First-principles data

Within r²SCAN+rVV10, the (100) facet of triclinic barium aluminum sulfide (Ba2AlS4) in P-1, no. 2 (S-terminated, with AlS beneath) is found to have a calculated E_gap at the surface of 2.09 eV.
The (001) facet of monoclinic yttrium iridium oxide (YIrO4) in P21/c, no. 14 (O-terminated, with Y beneath) was studied in r²SCAN, where its calculated E_gap at the surface equals 0.18 eV.
Within r²SCAN, the (001) facet of triclinic RbCON4H in P-1, no. 2 (terminated by 2 N, with RbN beneath) is found to have a calculated E_gap at the surface of 4.16 eV.
Within r²SCAN+U, the (001) surface of BaFe2(SeO3)4 in P2/c (ending in O (out of SeO) over half a plane of Ba, Se (out of SeO) and O) is found to have a calculated E_gap at the surface of 1.86 eV.